crystal, space group, functional, remark, ΔHf [eV atom⁻¹]
InBSb2, P3m1, PBEsol, -, 0.45
BeAg2SnS4, I-42m, r2SCAN+SOC, doubtful: it includes the strain energy of another functional's geometry, -0.53
CuAg3Pb2Te6, P1, HSE06, doubtful: it includes the strain energy of another functional's geometry, -0.14
Ag2Pd4Al, P1, r2SCAN, -, -0.32